Relaxed structures from a DFT study of these cases:
- W on Zn's site with added H near the interface of amorphous Al2O3 on amorphous InGaZn4O7
- W on Zn's site near the interface of amorphous Al2O3 on amorphous InGaZn4O7

They can include metastable forms and reference structures, such as a clean host or a free molecule. Learned potentials proposed many of the starting structures, and made any amorphous part.

A periodic cell (Al52Ga11HIn11O155WZn43, charge +5), relaxed in HSE06:
274
Lattice="11 0 0 0 11 0 0 0 25.5228" pbc="T T T"
O 2.154 0.277 0.015
Zn 0.545 1.361 0.022
O 0.348 6.219 0.004
Zn 3.607 4.319 0.051
Zn 2.453 6.778 0.063
O 8.381 7.667 0.127
O 5.585 3.969 0.159
Al 10.64 4.625 0.343
Zn 5.06 8.616 0.337
Ga 6.624 0.487 0.454
In 7.386 5.727 0.546
O 6.927 9.709 0.573
O 3.153 8.726 0.705
Zn 8.639 2.303 1.344
O 2.991 5.571 1.421
O 5.977 7.15 1.401
O 10.462 1.572 1.742
O 3.994 1.856 1.657
O 6.85 1.365 2.078
O 7.779 3.974 2.056
O 10.809 4.453 2.15
In 7.7 8.406 2.051
In 5.738 3.17 2.224
Zn 4.476 6.424 2.36
Zn 1.348 5.627 2.508
Zn 2.477 8.868 2.501
Zn 10.73 10.839 2.492
O 8.646 6.648 2.765
O 9.514 9.408 2.766
O 1.726 10.639 2.938
Ga 3.108 0.934 2.975
O 1.076 7.522 2.976
Zn 0.359 2.71 3.139
O 4.961 4.807 3.324
Zn 10.223 7.613 3.47
In 8.994 4.752 3.613
O 3.875 7.834 3.617
O 6.97 9.526 3.643
Zn 6.377 0.509 3.735
O 2.208 2.339 3.839
O 4.415 10.926 3.841
Zn 5.322 8.858 4.351
O 5.378 2.425 4.515
O 1.977 5.283 4.457
Ga 8.755 10.035 4.456
In 3.51 3.804 4.635
Zn 2.316 7.203 4.61
O 10.358 0.19 4.651
O 10.24 3.273 4.737
Zn 5.84 5.737 4.848
Zn 1.12 10.525 4.841
O 10.074 6.149 5.096
O 7.776 0.449 5.184
O 7.633 4.938 5.299
O 9.283 8.523 5.397
O 6.541 7.404 5.547
Zn 4.438 0.78 5.56
O 1.59 8.753 5.615
Zn 9.517 1.617 5.804
In 0.455 4.696 5.801
Ga 8.324 6.791 5.822
O 4.701 4.683 6.076
O 2.472 0.143 6.201
In 6.454 3.23 6.226
O 4.623 9.517 6.195
In 10.816 7.923 6.675
O 1.904 3.502 6.766
W 3.022 9.383 7.015
Zn 7.16 0.262 7.057
O 5.397 1.317 7.094
Zn 1.595 1.607 7.092
O 8.088 2.138 7.189
O 3.188 7.624 7.198
Zn 6.061 8.23 7.272
O 0.598 6.125 7.435
O 10.761 1.414 7.62
O 8.925 7.091 7.645
Zn 4.719 5.193 7.931
O 0.903 9.289 7.984
O 7.116 9.634 8.051
O 6.259 4.023 8.201
Zn 2.212 6.53 8.456
O 5.69 6.785 8.493
Ga 2.067 3.697 8.645
O 3.451 10.107 8.595
Zn 4.311 1.225 8.661
Zn 9.854 2.813 8.66
H 1.164 8.744 8.796
Zn 7.091 2.473 8.936
Zn 7.305 5.602 8.933
Zn 10.222 5.737 8.947
Zn 0.176 10.995 8.894
O 2.587 1.965 8.995
O 3.204 5.042 9.168
O 8.811 4.43 9.291
In 8.468 8.581 9.265
O 0.438 4.011 9.405
O 2.007 7.854 9.786
O 9.633 10.208 9.785
O 5.75 1.395 9.996
O 8.643 2.062 10.146
O 10.318 7.188 10.244
O 7.551 7.103 10.377
Zn 5.576 7.26 10.386
O 1.251 0.005 10.537
In 2.757 9.518 10.824
Zn 5.568 10.486 10.836
Ga 8.623 0.389 10.869
Ga 8.47 3.696 11.187
Ga 0.909 7.267 11.152
O 4.675 8.763 11.167
O 6.641 3.964 11.297
Zn 3.456 5.157 11.309
O 7.337 10.19 11.289
In 2.238 1.692 11.362
Ga 5.442 2.57 11.402
O 3.745 3.24 11.445
Zn 0.406 4.391 11.395
O 3.853 0.195 11.625
Zn 10.787 10.022 11.67
Zn 8.895 6.957 11.805
O 9.61 4.986 11.86
O 1.678 5.79 11.985
O 4.979 6.154 11.951
O 0.555 2.646 12.125
O 1.187 8.774 12.152
O 9.645 0.388 12.372
O 9.448 8.626 12.707
Zn 6.469 5.285 12.831
O 8.388 2.667 12.901
Zn 4.769 7.809 13.033
O 5.602 1.676 13.135
Zn 7.894 9.69 13.13
Ga 10.109 2.01 13.226
Al 4.159 0.523 13.348
O 2.895 1.657 13.538
O 7.987 6.259 13.619
Zn 9.679 5.318 13.853
O 3.041 7.542 13.912
Zn 10.959 8.512 13.888
Zn 4.206 3.245 13.989
O 6.346 8.403 14.079
Ga 7.082 2.427 14.178
Zn 1.441 2.739 14.249
O 2.64 4.41 14.218
Al 2.054 6.088 14.165
O 0.273 6.608 14.324
O 4.204 10.052 14.329
O 6.132 4.056 14.379
O 0.156 1.248 14.47
O 10.425 3.704 14.455
O 7.173 10.731 14.598
O 1.222 9.648 14.855
Al 7.577 7.396 14.963
Al 2.845 8.957 14.961
Al 5.781 9.801 15.276
Al 0.319 10.993 15.603
O 7.782 1.914 15.791
O 9.088 7.824 15.786
O 4.183 2.86 15.917
Al 8.098 0.201 16.014
Al 6.022 4.903 16.024
O 4.36 5.463 16.045
O 9.662 10.402 15.954
O 1.92 6.011 16.07
Al 10.678 3.731 16.178
Al 2.968 4.257 16.183
O 6.728 6.499 16.166
Al 0.262 6.666 16.167
O 1.405 3.213 16.293
O 5.278 0.126 16.564
O 3.203 8.451 16.58
O 10.148 5.403 16.666
O 6.488 8.96 16.686
O 7.426 4.216 16.956
Al 9.717 8.947 16.976
O 0.838 0.511 17.112
Al 4.719 1.72 17.112
O 0.336 8.193 17.084
O 9.765 2.861 17.322
Al 3.459 6.362 17.399
Al 1.539 1.966 17.608
Al 7.886 2.537 17.56
Al 8.614 5.338 17.633
O 7.698 0.112 17.753
Al 6.389 7.482 17.777
Al 1.954 8.643 17.831
O 3.206 1.508 18.004
O 3.058 4.608 17.955
Al 6.075 10.264 17.985
O 6.041 2.438 18.115
O 4.99 6.536 18.382
O 7.752 6.593 18.53
O 2.389 7.148 18.595
O 9.426 9.444 18.658
O 2.219 10.011 18.863
O 1.01 2.924 18.979
O 5.9 8.819 19.032
O 8.674 1.937 19.175
Al 10.121 3.06 19.183
O 9.144 4.589 19.181
O 5.085 0.167 19.312
Al 8.904 0.167 19.259
Al 3.312 0.321 19.289
Al 2.448 4.143 19.518
Al 5.669 3.102 19.7
O 6.393 4.693 20.047
Al 5.126 5.927 20.033
O 3.883 3.082 20.143
O 1.083 5.281 20.062
O 0.682 8.405 20.137
Al 9.956 8.52 20.052
Al 8.1 5.645 20.171
O 10.635 0.265 20.253
Al 1.968 6.943 20.302
Al 1.144 10.144 20.399
O 9.244 7.033 20.466
Al 4.978 8.645 20.533
O 3.518 5.566 20.625
O 7.72 10.762 20.56
O 2.401 0.429 20.801
Al 6.084 0.339 20.852
O 3.254 8.327 20.944
O 10.473 3.03 21.021
O 5.885 2.066 21.129
O 5.786 7.155 21.145
Al 0.505 4.389 21.433
O 5.237 9.987 21.632
Al 10.716 1.408 21.69
O 9.518 9.193 21.668
Al 4.258 2.597 21.845
O 8.325 5.567 22.035
O 2.104 3.802 22.084
O 1.768 6.631 22.118
Al 8.963 7.311 22.184
Al 8.341 10.451 22.229
O 0.908 10.095 22.345
O 9.212 1.071 22.54
Al 3.233 5.338 22.477
Al 2.314 0.318 22.576
Al 2.911 8.079 22.693
O 3.924 1.142 22.797
O 4.647 4.057 22.821
O 7.551 7.98 22.936
O 6.79 0.313 22.983
O 1.031 1.605 23.001
O 10.743 4.878 22.983
Al 5.905 7.226 23.008
O 4.141 6.841 23.149
Al 8.928 4.59 23.325
O 10.347 7.512 23.348
Al 10.556 9.368 23.305
O 7.542 3.375 23.383
Al 5.016 10.56 23.354
Al 7.869 1.648 23.514
O 3.204 9.84 23.472
Al 0.766 6.366 23.626
Al 1.617 3.286 23.774
Al 6.02 4.215 23.913
O 8.893 9.913 23.915
O 2.268 5.142 24.13
O 6.467 5.883 24.116
O 5.694 8.861 24.065
O 1.851 7.881 24.159
Al 7.58 8.878 24.507
O 2.969 2.726 24.786
Al 2.058 9.543 24.966
O 5.019 0.386 25.069
O 0.362 3.229 25.089
O 9.037 4.782 25.117
O 0.234 9.554 25.059
O 7.982 1.473 25.247
Al 3.59 1.308 25.518
Zn 10.283 7.871 25.491

A periodic cell (Al52Ga11HIn11O155WZn43, charge +4, net moment 1 μB), relaxed in HSE06:
274
Lattice="11 0 0 0 11 0 0 0 25.5228" pbc="T T T"
Al 3.571 1.309 0.01
Zn 0.531 1.373 0.071
Zn 3.588 4.316 0.054
Zn 2.422 6.795 0.073
O 8.376 7.687 0.142
O 5.559 3.954 0.157
Al 10.621 4.62 0.33
Zn 5.037 8.643 0.327
Ga 6.604 0.498 0.466
In 7.394 5.751 0.572
O 6.913 9.719 0.56
O 3.128 8.746 0.696
Zn 8.601 2.303 1.36
O 2.958 5.569 1.402
O 5.95 7.171 1.375
O 3.95 1.849 1.667
O 10.427 1.58 1.752
O 7.757 3.995 2.046
O 6.841 1.362 2.08
O 10.769 4.451 2.129
In 7.641 8.429 2.076
In 5.724 3.188 2.239
Zn 4.43 6.478 2.331
Zn 1.304 5.62 2.478
Zn 2.401 8.898 2.487
Zn 10.654 10.863 2.557
O 8.592 6.646 2.749
O 9.453 9.407 2.803
O 1.003 7.513 2.871
Ga 3.062 0.951 3.01
O 1.664 10.66 2.961
Zn 0.315 2.739 3.149
O 4.91 4.874 3.287
Zn 10.18 7.617 3.481
In 8.928 4.768 3.642
O 3.797 7.867 3.568
O 6.88 9.554 3.648
Zn 6.273 0.606 3.793
O 2.159 2.368 3.834
O 4.356 10.955 3.867
O 5.432 2.512 4.342
O 1.913 5.269 4.429
Zn 5.213 8.901 4.4
Zn 2.261 7.184 4.549
Ga 8.642 10.047 4.475
In 3.49 3.814 4.571
O 10.27 0.206 4.66
O 10.185 3.305 4.731
Zn 5.785 5.752 4.82
Zn 1.023 10.506 4.872
O 10.001 6.189 5.116
O 7.702 0.473 5.213
O 7.567 4.954 5.329
O 9.143 8.548 5.445
O 6.454 7.408 5.544
O 1.357 8.635 5.504
Zn 4.266 0.381 5.735
Zn 9.478 1.642 5.825
In 0.399 4.732 5.803
Ga 8.222 6.831 5.832
O 4.654 4.679 6.04
O 2.341 0.049 6.247
In 6.344 3.179 6.159
O 4.509 9.419 6.231
In 10.667 7.939 6.749
O 1.8 3.514 6.784
O 5.302 1.334 6.961
O 3.101 7.409 7.026
W 2.676 9.137 7.005
Zn 7.059 0.354 7.074
Zn 1.663 1.592 7.147
O 8.036 2.199 7.157
Zn 5.871 8.306 7.215
O 0.48 6.116 7.495
O 10.791 1.395 7.636
O 8.757 7.161 7.694
Zn 4.684 5.278 7.886
O 0.927 9.238 7.905
O 6.855 9.755 8.122
O 5.827 3.715 8.231
H 4.441 10.278 8.382
Zn 2.071 6.627 8.51
O 5.751 6.784 8.485
Zn 4.618 2.116 8.602
Ga 2.03 3.767 8.624
O 3.552 9.962 8.599
Zn 10.046 2.763 8.767
Zn 0.25 10.859 8.801
Zn 7.342 2.793 8.925
Zn 7.472 5.912 8.863
O 2.714 2.089 8.985
O 3.161 5.095 9.135
Zn 10.242 5.698 9.055
O 8.684 4.468 9.219
In 8.238 8.829 9.326
O 0.429 4.008 9.492
O 9.647 10.264 9.734
O 5.899 1.494 10.012
O 2.485 7.589 10.059
O 8.785 2.152 10.193
O 10.535 7.105 10.33
O 1.324 0.016 10.449
O 7.603 7.226 10.422
Zn 5.568 7.297 10.38
In 2.853 9.536 10.713
Zn 5.634 10.628 10.755
Ga 8.709 0.462 10.873
Zn 3.502 5.223 11.222
Ga 1.112 7.255 11.227
O 4.822 8.875 11.172
O 7.419 10.232 11.222
In 2.321 1.714 11.281
Ga 8.492 3.717 11.276
Ga 5.512 2.611 11.423
O 6.691 4.02 11.354
O 3.815 3.294 11.466
Zn 0.47 4.406 11.508
O 3.893 0.239 11.593
Zn 10.87 10.04 11.591
Zn 9.029 7.009 11.763
O 9.649 4.997 11.856
O 5.008 6.208 11.942
O 0.639 2.63 12.139
O 1.754 5.755 12.142
O 1.273 8.837 12.128
O 9.751 0.406 12.349
O 9.505 8.675 12.686
Zn 6.49 5.36 12.845
O 8.431 2.641 12.925
Zn 4.789 7.887 12.994
O 5.649 1.681 13.142
Zn 7.912 9.682 13.098
Ga 10.172 2.017 13.229
Al 4.195 0.528 13.317
O 2.944 1.663 13.533
O 8.032 6.299 13.613
Zn 0.036 8.562 13.837
Zn 9.711 5.375 13.869
O 3.079 7.556 13.912
Zn 4.236 3.252 13.969
Al 2.091 6.082 14.123
O 6.389 8.428 14.062
Ga 7.106 2.442 14.192
Zn 1.501 2.729 14.242
O 2.679 4.401 14.262
O 0.305 6.655 14.318
O 4.243 10.061 14.311
O 10.47 3.748 14.429
O 6.169 4.078 14.371
O 0.168 1.291 14.529
O 7.219 10.74 14.586
O 1.265 9.682 14.856
Al 7.599 7.415 14.963
Al 2.882 8.97 14.953
Al 5.816 9.819 15.26
Al 0.348 0.004 15.621
O 7.802 1.92 15.803
O 9.091 7.834 15.809
O 4.235 2.879 15.916
Al 8.128 0.207 16.014
Al 6.041 4.911 16.016
O 9.692 10.411 15.96
O 4.385 5.476 16.054
O 1.949 6.027 16.061
Al 10.716 3.746 16.156
Al 3 4.262 16.175
O 6.74 6.511 16.154
Al 0.3 6.688 16.152
O 1.434 3.217 16.295
O 5.309 0.139 16.552
O 10.18 5.422 16.649
O 3.229 8.474 16.577
O 6.486 8.964 16.677
O 7.45 4.234 16.945
Al 9.739 8.955 16.979
O 0.854 0.516 17.138
Al 4.749 1.729 17.107
O 0.362 8.212 17.074
O 9.792 2.891 17.306
Al 3.47 6.366 17.394
Al 1.562 1.977 17.609
Al 7.912 2.563 17.552
Al 8.643 5.358 17.616
O 7.717 0.094 17.748
Al 6.398 7.486 17.767
Al 1.978 8.655 17.82
O 3.23 1.512 17.994
O 3.073 4.614 17.953
Al 6.089 10.266 17.977
O 6.069 2.447 18.114
O 4.999 6.548 18.385
O 7.765 6.601 18.519
O 2.399 7.156 18.587
O 9.445 9.446 18.659
O 2.237 10.012 18.864
O 1.031 2.93 18.98
O 5.915 8.825 19.029
O 8.702 1.94 19.148
Al 10.143 3.072 19.166
O 9.158 4.598 19.167
O 5.1 0.175 19.304
Al 8.916 0.17 19.251
Al 3.327 0.327 19.285
Al 2.462 4.155 19.519
Al 5.681 3.109 19.694
O 6.402 4.701 20.036
O 1.086 5.291 20.05
Al 5.132 5.933 20.032
O 3.896 3.086 20.137
O 0.69 8.411 20.138
Al 9.965 8.524 20.056
O 10.64 0.271 20.25
Al 8.107 5.65 20.158
Al 1.972 6.951 20.295
Al 1.151 10.15 20.395
O 9.251 7.036 20.463
Al 4.987 8.647 20.528
O 3.522 5.566 20.619
O 7.73 10.776 20.552
O 2.408 0.431 20.793
Al 6.093 0.346 20.853
O 3.263 8.326 20.939
O 10.475 3.038 21.004
O 5.898 2.076 21.122
O 5.792 7.159 21.145
Al 0.504 4.398 21.423
O 5.24 9.992 21.622
Al 10.715 1.42 21.682
O 9.513 9.198 21.663
Al 4.272 2.602 21.84
O 8.316 5.571 22.022
O 2.102 3.809 22.068
O 1.767 6.633 22.108
Al 8.957 7.313 22.181
Al 8.345 10.464 22.225
O 0.905 10.1 22.341
O 9.21 1.086 22.535
Al 3.229 5.338 22.476
Al 2.313 0.326 22.57
Al 2.913 8.079 22.688
O 3.931 1.144 22.777
O 4.649 4.062 22.817
O 7.551 7.975 22.946
O 6.787 0.323 22.967
O 1.034 1.617 22.971
O 10.731 4.881 22.967
Al 5.904 7.226 23.015
O 4.14 6.84 23.142
Al 8.912 4.598 23.318
O 10.343 7.513 23.336
Al 10.552 9.366 23.303
Al 5.011 10.566 23.348
O 7.531 3.38 23.378
Al 7.863 1.655 23.515
O 3.201 9.844 23.461
Al 0.759 6.365 23.618
Al 1.612 3.282 23.763
Al 6.011 4.217 23.93
O 8.886 9.921 23.907
O 2.257 5.138 24.115
O 6.466 5.885 24.127
O 1.848 7.882 24.147
O 5.687 8.868 24.053
Al 7.577 8.886 24.513
O 2.963 2.721 24.772
O 0.223 9.543 25.049
Al 2.043 9.549 24.953
O 5.003 0.392 25.064
O 0.351 3.225 25.075
O 9.023 4.792 25.105
O 7.965 1.477 25.244
O 2.129 0.285 25.513
O 0.333 6.213 25.503
Zn 10.277 7.871 25.509

A periodic cell (Al52Ga11HIn11O155WZn43, charge +4, net moment 1 μB), relaxed in HSE06:
274
Lattice="11 0 0 0 11 0 0 0 25.5228" pbc="T T T"
O 2.144 0.288 0.002
Al 3.584 1.316 0.013
Zn 0.545 1.377 0.07
Zn 3.605 4.316 0.06
Zn 2.445 6.794 0.062
O 8.386 7.698 0.134
O 5.575 3.96 0.164
Al 10.637 4.628 0.334
Zn 5.054 8.645 0.33
Ga 6.616 0.507 0.464
In 7.412 5.76 0.573
O 6.925 9.728 0.561
O 3.146 8.75 0.69
Zn 8.619 2.311 1.355
O 2.982 5.58 1.403
O 5.968 7.177 1.381
O 3.969 1.867 1.669
O 10.446 1.587 1.758
O 7.777 4.001 2.047
O 6.857 1.376 2.076
O 10.795 4.459 2.136
In 7.663 8.438 2.071
In 5.744 3.2 2.256
Zn 4.453 6.479 2.341
Zn 1.335 5.625 2.483
Zn 2.431 8.908 2.479
Zn 10.68 10.87 2.558
O 8.627 6.652 2.714
O 9.485 9.408 2.804
O 1.037 7.525 2.882
Ga 3.087 0.966 3.01
O 1.696 10.669 2.96
Zn 0.334 2.742 3.16
O 4.922 4.874 3.307
Zn 10.207 7.615 3.466
In 8.965 4.78 3.626
O 3.828 7.884 3.568
O 6.913 9.567 3.643
Zn 6.319 0.624 3.792
O 2.183 2.375 3.847
O 4.394 10.984 3.865
O 5.484 2.52 4.387
O 1.948 5.289 4.438
Zn 5.232 8.94 4.389
Zn 2.284 7.206 4.54
Ga 8.675 10.045 4.474
In 3.511 3.814 4.61
O 10.309 0.209 4.662
O 10.213 3.312 4.747
Zn 5.804 5.762 4.832
Zn 1.067 10.517 4.864
O 10.038 6.206 5.09
O 7.735 0.468 5.215
O 7.61 4.982 5.295
O 6.494 7.42 5.521
O 9.18 8.566 5.466
O 1.439 8.666 5.53
Zn 4.34 0.464 5.721
Zn 9.489 1.635 5.835
In 0.426 4.755 5.804
Ga 8.263 6.836 5.832
O 4.674 4.682 6.067
O 2.393 0.117 6.238
In 6.419 3.252 6.192
O 4.552 9.489 6.219
O 1.837 3.525 6.776
In 10.717 7.98 6.76
O 5.325 1.423 7.02
W 2.719 9.233 7.024
Zn 7.082 0.338 7.066
Zn 1.565 1.625 7.071
O 3.167 7.528 7.126
O 8.042 2.16 7.18
Zn 5.877 8.289 7.177
O 0.531 6.154 7.474
O 10.741 1.423 7.639
O 8.807 7.137 7.687
Zn 4.726 5.27 7.915
O 0.965 9.329 7.896
O 6.841 9.749 8.121
O 6.289 4.119 8.163
Zn 2.125 6.594 8.504
O 5.705 6.863 8.483
H 4.651 9.937 8.487
Ga 2.067 3.727 8.634
O 3.71 10.148 8.631
Zn 4.342 1.396 8.651
Zn 9.942 2.828 8.723
Zn 7.382 5.708 8.825
Zn 0.213 10.904 8.827
Zn 7.16 2.61 8.933
O 2.589 2.004 9.012
Zn 10.265 5.735 9.039
O 3.207 5.056 9.13
In 8.246 8.716 9.245
O 8.826 4.447 9.293
O 0.47 4.017 9.473
O 9.613 10.2 9.704
O 5.793 1.478 9.974
O 2.475 7.587 10.048
O 8.684 2.094 10.151
O 10.535 7.13 10.326
O 7.605 7.136 10.376
Zn 5.586 7.284 10.381
O 1.303 10.979 10.467
In 2.837 9.517 10.738
Ga 8.693 0.413 10.841
Zn 5.622 10.585 10.853
Ga 8.495 3.718 11.197
Zn 3.494 5.21 11.235
Ga 1.109 7.24 11.225
O 4.795 8.841 11.197
In 2.26 1.692 11.321
O 6.674 3.987 11.32
O 7.398 10.213 11.252
Ga 5.461 2.613 11.405
O 3.765 3.276 11.464
Zn 0.448 4.408 11.463
O 3.875 0.231 11.602
Zn 10.832 9.975 11.58
Zn 9.013 6.985 11.743
O 9.637 4.989 11.873
O 5.011 6.182 11.941
O 0.599 2.639 12.136
O 1.747 5.742 12.137
O 1.268 8.813 12.141
O 9.747 0.387 12.31
O 9.496 8.65 12.684
Zn 6.503 5.329 12.825
O 8.42 2.641 12.897
Zn 4.788 7.847 13.008
O 5.625 1.681 13.126
Zn 7.915 9.671 13.107
Ga 10.144 1.996 13.207
Al 4.171 0.53 13.331
O 2.909 1.655 13.537
O 8.019 6.286 13.615
Zn 0.024 8.543 13.845
Zn 9.7 5.353 13.862
O 3.074 7.543 13.916
Zn 4.223 3.247 13.972
Al 2.079 6.073 14.122
O 6.379 8.42 14.069
Ga 7.105 2.437 14.169
Zn 1.463 2.741 14.242
O 2.67 4.394 14.263
O 0.299 6.641 14.324
O 4.232 10.061 14.318
O 10.461 3.737 14.443
O 6.161 4.068 14.366
O 0.147 1.274 14.505
O 7.211 10.736 14.584
O 1.256 9.67 14.856
Al 7.595 7.405 14.961
Al 2.875 8.961 14.953
Al 5.809 9.813 15.261
Al 0.341 0 15.609
O 7.796 1.92 15.79
O 9.086 7.832 15.805
O 4.221 2.868 15.912
Al 8.123 0.208 16.007
Al 6.042 4.906 16.01
O 9.685 10.408 15.957
O 4.384 5.466 16.055
O 1.948 6.021 16.065
Al 10.706 3.745 16.166
Al 2.993 4.258 16.175
O 6.738 6.507 16.159
Al 0.298 6.679 16.157
O 1.425 3.215 16.298
O 5.304 0.137 16.554
O 3.226 8.467 16.577
O 10.177 5.42 16.663
O 6.485 8.964 16.679
O 7.449 4.23 16.945
Al 9.736 8.952 16.975
O 0.855 0.515 17.123
Al 4.743 1.726 17.106
O 0.357 8.206 17.077
O 9.786 2.881 17.312
Al 3.469 6.363 17.392
Al 7.907 2.555 17.548
Al 1.558 1.973 17.608
Al 8.637 5.355 17.621
O 7.716 0.104 17.745
Al 6.398 7.486 17.768
Al 1.975 8.652 17.82
O 3.227 1.512 17.997
O 3.074 4.61 17.954
Al 6.09 10.267 17.976
O 6.064 2.447 18.111
O 4.997 6.551 18.385
O 7.763 6.601 18.524
O 2.4 7.154 18.588
O 9.444 9.448 18.657
O 2.236 10.012 18.861
O 1.028 2.927 18.981
O 5.92 8.826 19.032
Al 8.917 0.172 19.249
O 8.695 1.942 19.156
Al 10.137 3.07 19.171
O 9.156 4.598 19.173
O 5.1 0.174 19.303
Al 3.328 0.326 19.283
Al 2.462 4.151 19.518
Al 5.682 3.111 19.691
O 6.403 4.703 20.038
Al 5.135 5.935 20.032
O 3.898 3.089 20.141
O 1.091 5.29 20.053
O 0.693 8.412 20.138
Al 9.968 8.525 20.052
O 10.644 0.273 20.248
Al 8.109 5.653 20.162
Al 1.978 6.95 20.296
Al 1.154 10.151 20.395
O 9.254 7.039 20.463
Al 4.993 8.65 20.53
O 3.527 5.57 20.622
O 7.732 10.775 20.552
Al 6.095 0.348 20.849
O 2.412 0.433 20.792
O 3.268 8.33 20.939
O 10.479 3.039 21.009
O 5.903 2.077 21.12
O 5.797 7.16 21.147
Al 0.51 4.398 21.426
O 5.246 9.996 21.624
Al 10.723 1.42 21.682
O 9.521 9.201 21.662
Al 4.28 2.607 21.842
O 8.323 5.576 22.026
O 2.109 3.812 22.073
O 1.774 6.637 22.11
Al 8.965 7.319 22.181
Al 8.351 10.467 22.223
O 0.911 10.105 22.34
O 9.216 1.088 22.532
Al 3.237 5.342 22.478
Al 2.321 0.33 22.568
Al 2.919 8.084 22.688
O 3.937 1.149 22.778
O 4.659 4.066 22.822
O 7.558 7.983 22.942
O 6.795 0.327 22.971
O 1.041 1.619 22.977
O 10.74 4.885 22.971
Al 5.912 7.23 23.016
O 4.147 6.845 23.146
Al 8.922 4.603 23.321
O 10.351 7.518 23.337
Al 10.56 9.372 23.301
Al 5.019 10.572 23.348
O 7.54 3.385 23.382
Al 7.873 1.659 23.514
O 3.207 9.851 23.461
Al 0.767 6.371 23.619
Al 1.621 3.287 23.767
Al 6.022 4.224 23.935
O 8.896 9.927 23.904
O 2.267 5.144 24.12
O 6.476 5.892 24.131
O 1.855 7.888 24.148
O 5.696 8.874 24.055
Al 7.586 8.894 24.509
O 2.972 2.726 24.776
O 0.234 9.553 25.048
Al 2.054 9.555 24.953
O 5.014 0.4 25.066
O 0.362 3.23 25.08
O 9.037 4.797 25.108
O 7.983 1.481 25.242
O 0.346 6.221 25.508
Zn 10.288 7.877 25.504
